First-principles data

formula & system & theory & remark & shortest bond length Cu-Cu [Å] & longest bond length Cu-Cu [Å] & bond length Cu-Cl (to the adsorbate) [Å] \\
\hline
bare Cu(100) & surface Cu atom (bonded to 8 Cu, and to Cl of the adsorbate; level with the adsorbate-free surface's top heavy atom; one of 8 alike) beside reacted Cl2 (split into 2 × Cl (on Cu)), coverage 0.99 per nm² & r2SCAN+rVV10 & other products may be lower & 2.46 & 2.59 & 2.46 \\